| compound | space group | theory | result |
|---|---|---|---|
| Na3IrO4 | Cmmm | r2SCAN meta-GGA | square root of the a-axis mean-square displacement of Na at 298 K 0.099 Å; rms displacement of Na along the b axis at 298 K 0.126 Å; square root of the c-axis mean-square displacement (MSD) of Na at 298 K 0.096 Å; square root of the a-axis mean-square displacement of Ir at 298 K 0.063 Å; rms displacement of Ir along the b axis at 298 K 0.062 Å; square root of the c-axis mean-square displacement (MSD) of Ir at 298 K 0.051 Å |
| LaYO2(CN2) | P3m1 | r2SCAN meta-GGA | square root of the c-axis mean-square displacement (MSD) of La at 298 K 0.079 Å; rms thermal displacement of La atoms normal to the c axis at 298 K 0.073 Å; square root of the c-axis mean-square displacement (MSD) of Y at 298 K 0.073 Å; rms thermal displacement of Y atoms normal to the c axis at 298 K 0.078 Å; square root of the c-axis mean-square displacement (MSD) of C at 298 K 0.082 Å; rms thermal displacement of C atoms normal to the c axis at 298 K 0.096 Å |
| BaZnAsF | P4/nmm | r2SCAN meta-GGA | square root of the c-axis mean-square displacement (MSD) of Ba at 298 K 0.101 Å; rms thermal displacement of Ba atoms normal to the c axis at 298 K 0.092 Å; square root of the c-axis mean-square displacement (MSD) of Zn at 298 K 0.113 Å; rms thermal displacement of Zn atoms normal to the c axis at 298 K 0.108 Å; square root of the c-axis mean-square displacement (MSD) of As at 298 K 0.097 Å; rms thermal displacement of As atoms normal to the c axis at 298 K 0.092 Å |
| Sr5Co2N4 | P4/ncc | r2SCAN meta-GGA | square root of the c-axis mean-square displacement (MSD) of Sr at 298 K 0.095 Å; rms thermal displacement of Sr atoms normal to the c axis at 298 K 0.093 Å; square root of the c-axis mean-square displacement (MSD) of Co at 298 K 0.084 Å; rms thermal displacement of Co atoms normal to the c axis at 298 K 0.093 Å; square root of the c-axis mean-square displacement (MSD) of N at 298 K 0.093 Å; rms thermal displacement of N atoms normal to the c axis at 298 K 0.113 Å |
| Cu2FeGeSe4 | I-42m | r2SCAN meta-GGA | square root of the c-axis mean-square displacement (MSD) of Cu at 298 K 0.130 Å; rms thermal displacement of Cu atoms normal to the c axis at 298 K 0.126 Å; square root of the c-axis mean-square displacement (MSD) of Fe at 298 K 0.115 Å; rms thermal displacement of Fe atoms normal to the c axis at 298 K 0.105 Å; square root of the c-axis mean-square displacement (MSD) of Ge at 298 K 0.096 Å; rms thermal displacement of Ge atoms normal to the c axis at 298 K 0.095 Å |
| LaScS3 | Pnma | r2SCAN meta-GGA | square root of the a-axis mean-square displacement of S at 298 K 0.092 Å; rms displacement of S along the b axis at 298 K 0.096 Å; square root of the c-axis mean-square displacement (MSD) of S at 298 K 0.100 Å |
| CsHf2(PO4)3 | R-3c | r2SCAN meta-GGA | square root of the c-axis mean-square displacement (MSD) of Cs at 298 K 0.078 Å; rms thermal displacement of Cs atoms normal to the c axis at 298 K 0.163 Å; square root of the c-axis mean-square displacement (MSD) of Hf at 298 K 0.057 Å; rms thermal displacement of Hf atoms normal to the c axis at 298 K 0.065 Å; square root of the c-axis mean-square displacement (MSD) of P at 298 K 0.063 Å; rms thermal displacement of P atoms normal to the c axis at 298 K 0.069 Å |
| Ga2GeO4F2 | Pnma | r2SCAN meta-GGA | square root of the a-axis mean-square displacement of Ga at 298 K 0.063 Å; rms displacement of Ga along the b axis at 298 K 0.060 Å; square root of the c-axis mean-square displacement (MSD) of Ga at 298 K 0.066 Å; square root of the a-axis mean-square displacement of Ge at 298 K 0.056 Å; rms displacement of Ge along the b axis at 298 K 0.057 Å; square root of the c-axis mean-square displacement (MSD) of Ge at 298 K 0.056 Å |
| Ba2CaF8 | Cm | r2SCAN meta-GGA | square root of the a-axis mean-square displacement of Ba at 298 K 0.102 Å; rms displacement of Ba along the b axis at 298 K 0.099 Å; square root of the c-axis mean-square displacement (MSD) of Ba at 298 K 0.097 Å; square root of the a-axis mean-square displacement of Ca at 298 K 0.098 Å; rms displacement of Ca along the b axis at 298 K 0.099 Å; square root of the c-axis mean-square displacement (MSD) of Ca at 298 K 0.122 Å |
| CrSnO4 | C2/m | r2SCAN+U | square root of the a-axis mean-square displacement of Cr at 298 K 0.057 Å; rms displacement of Cr along the b axis at 298 K 0.054 Å; square root of the c-axis mean-square displacement (MSD) of Cr at 298 K 0.056 Å; square root of the a-axis mean-square displacement of Sn at 298 K 0.059 Å; rms displacement of Sn along the b axis at 298 K 0.058 Å; square root of the c-axis mean-square displacement (MSD) of Sn at 298 K 0.049 Å |
| Ba5Ho8Zn4O21 | I4/m | r2SCAN meta-GGA | square root of the c-axis mean-square displacement (MSD) of Ba at 298 K 0.080 Å; rms thermal displacement of Ba atoms normal to the c axis at 298 K 0.084 Å; square root of the c-axis mean-square displacement (MSD) of Ho at 298 K 0.062 Å; rms thermal displacement of Ho atoms normal to the c axis at 298 K 0.062 Å; square root of the c-axis mean-square displacement (MSD) of Zn at 298 K 0.074 Å; rms thermal displacement of Zn atoms normal to the c axis at 298 K 0.072 Å |
| MgMnIn4S8 | R3m | r2SCAN meta-GGA | square root of the c-axis mean-square displacement (MSD) of Mg at 298 K 0.106 Å; rms thermal displacement of Mg atoms normal to the c axis at 298 K 0.108 Å; square root of the c-axis mean-square displacement (MSD) of Mn at 298 K 0.100 Å; rms thermal displacement of Mn atoms normal to the c axis at 298 K 0.129 Å; square root of the c-axis mean-square displacement (MSD) of In at 298 K 0.111 Å; rms thermal displacement of In atoms normal to the c axis at 298 K 0.105 Å |
| LiBaMnO3 | Cmcm | r2SCAN+U | square root of the a-axis mean-square displacement of Li at 298 K 0.119 Å; rms displacement of Li along the b axis at 298 K 0.098 Å; square root of the c-axis mean-square displacement (MSD) of Li at 298 K 0.122 Å; square root of the a-axis mean-square displacement of Ba at 298 K 0.088 Å; rms displacement of Ba along the b axis at 298 K 0.100 Å; square root of the c-axis mean-square displacement (MSD) of Ba at 298 K 0.099 Å |
| BaMnSbF | P4/nmm | r2SCAN+rVV10 | square root of the c-axis mean-square displacement (MSD) of Ba at 298 K 0.108 Å; rms thermal displacement of Ba atoms normal to the c axis at 298 K 0.092 Å; square root of the c-axis mean-square displacement (MSD) of Mn at 298 K 0.106 Å; rms thermal displacement of Mn atoms normal to the c axis at 298 K 0.102 Å; square root of the c-axis mean-square displacement (MSD) of Sb at 298 K 0.099 Å; rms thermal displacement of Sb atoms normal to the c axis at 298 K 0.095 Å |
| Ba7Ti2Ta4O21 | R-3m | r2SCAN meta-GGA | square root of the c-axis mean-square displacement (MSD) of O at 298 K 0.085 Å; rms thermal displacement of O atoms normal to the c axis at 298 K 0.087 Å |
| Cu2ZnGeTe4 | I-42m | r2SCAN+rVV10 | square root of the c-axis mean-square displacement (MSD) of Te at 298 K 0.103 Å; rms thermal displacement of Te atoms normal to the c axis at 298 K 0.103 Å |
| LiSr2SiO4F | P21/m | r2SCAN meta-GGA | square root of the a-axis mean-square displacement of F at 298 K 0.095 Å; rms displacement of F along the b axis at 298 K 0.099 Å; square root of the c-axis mean-square displacement (MSD) of F at 298 K 0.131 Å |
| Sr2SnO2S2 | C2/m | r2SCAN meta-GGA | square root of the a-axis mean-square displacement of O at 298 K 0.078 Å; rms displacement of O along the b axis at 298 K 0.095 Å; square root of the c-axis mean-square displacement (MSD) of O at 298 K 0.100 Å; square root of the a-axis mean-square displacement of S at 298 K 0.109 Å; rms displacement of S along the b axis at 298 K 0.097 Å; square root of the c-axis mean-square displacement (MSD) of S at 298 K 0.090 Å |
| B2CS | I-42d | r2SCAN meta-GGA | square root of the c-axis mean-square displacement (MSD) of B at 298 K 0.056 Å; rms thermal displacement of B atoms normal to the c axis at 298 K 0.057 Å; square root of the c-axis mean-square displacement (MSD) of C at 298 K 0.052 Å; rms thermal displacement of C atoms normal to the c axis at 298 K 0.052 Å; square root of the c-axis mean-square displacement (MSD) of S at 298 K 0.047 Å; rms thermal displacement of S atoms normal to the c axis at 298 K 0.048 Å |
| IrSiSe | P21/c | r2SCAN meta-GGA | square root of the a-axis mean-square displacement of Se at 298 K 0.061 Å; rms displacement of Se along the b axis at 298 K 0.058 Å; square root of the c-axis mean-square displacement (MSD) of Se at 298 K 0.061 Å |
| C2H10Li2N2O8S2 | C2/c | r2SCAN+rVV10 | square root of the a-axis mean-square displacement of O at 298 K 0.134 Å; rms displacement of O along the b axis at 298 K 0.125 Å; square root of the c-axis mean-square displacement (MSD) of O at 298 K 0.125 Å; square root of the a-axis mean-square displacement of N at 298 K 0.126 Å; rms displacement of N along the b axis at 298 K 0.129 Å; square root of the c-axis mean-square displacement (MSD) of N at 298 K 0.114 Å |
| YGaIrO6 | P-31c | r2SCAN meta-GGA | square root of the c-axis mean-square displacement (MSD) of Y at 298 K 0.064 Å; rms thermal displacement of Y atoms normal to the c axis at 298 K 0.077 Å; square root of the c-axis mean-square displacement (MSD) of Ga at 298 K 0.082 Å; rms thermal displacement of Ga atoms normal to the c axis at 298 K 0.063 Å; square root of the c-axis mean-square displacement (MSD) of Ir at 298 K 0.065 Å; rms thermal displacement of Ir atoms normal to the c axis at 298 K 0.053 Å |
| RuP3 | P-1 | r2SCAN meta-GGA | square root of the a-axis mean-square displacement of Ru at 298 K 0.047 Å; rms displacement of Ru along the b axis at 298 K 0.049 Å; square root of the c-axis mean-square displacement (MSD) of Ru at 298 K 0.048 Å; square root of the a-axis mean-square displacement of P at 298 K 0.059 Å; rms displacement of P along the b axis at 298 K 0.058 Å; square root of the c-axis mean-square displacement (MSD) of P at 298 K 0.058 Å |
| PbMn(SO4)2 | P43212 | r2SCAN+U | square root of the c-axis mean-square displacement (MSD) of O at 298 K 0.134 Å; rms thermal displacement of O atoms normal to the c axis at 298 K 0.131 Å |